Simulation summary

[r2SCAN] NbNi9Sb2 in P4/mmm: ρλ along the worst axis = 78.4 ×10⁻¹⁶ Ω m²
[r2SCAN] NaBaCrH6 in F-43m: E_hull = 0.0 meV atom⁻¹, cohesive energy per atom = 2.68 eV/atom, ρ = 3.05 g/cm3
[r2SCAN] NbV4In in F-43m: L* value = 81, CIELAB a* (+ red, − green) = 0.00, CIELAB b* = 4, C*ab = 4
[r2SCAN] SrLaPd2 in Amm2: reflectivity (450 nm) = 44 %, reflectivity (550 nm) = 42 %, reflectivity (633 nm) = 46 %, reflectivity (650 nm) = 47 %
[r²SCAN+rVV10] C28H34N4 in P-1: mean Bader charge on carbon atoms = 0.14 e, mean Bader charge on hydrogen atoms = 0.03 e, mean Bader charge on nitrogen atoms = -1.19 e
[r²SCAN+U shifted to the HSE06 gap] Y2MgCoO6 in P2_1/c: direct absorption edge (α = 1 μm⁻¹) = 2.99 eV, calculated energy difference ΔE (absorption onset minus band gap) = 0.12 eV, direct absorption edge (α = 10 μm⁻¹) = 3.19 eV, optical absorption coefficient for vertical transitions at a wavelength of 589 nm = 0.00 per μm, ideal solar cell efficiency for a 0.5 μm thick absorber with direct absorption only = 4.7 %
[r2SCAN] NaGdPd2F8 in I422: calculated direct gap Eg^dir = 1.41 eV
[r2SCAN] Tl4CaU3O12 in Im-3m: VB1–VB2 splitting = 0.00 eV